Compound	Space group	Functional	Result
PdSb$_{2}$ (palladium diantimonide)	Pa-3	DFT-r2SCAN	Im ε$_{inter}$ at ħω = 0.5 eV 30; Im ε$_{inter}$ at ħω = 0.75 eV 37; Im ε$_{inter}$ at ħω = 1 eV 28; Im ε$_{inter}$ at ħω = 1.25 eV 54; Im ε$_{inter}$ at ħω = 1.5 eV 42; Im ε$_{inter}$ at ħω = 2 eV 38
Ce$_{5}$Cm$_{3}$N$_{8}$	R-3m	DFT-r2SCAN	Ce-site μ$_{spin}$ magnitude (incl. SOC) 0.53 Bohr magnetons; size of the spin moment μ$_{S}$ per curium atom with spin-orbit interaction included 6.33 Bohr magnetons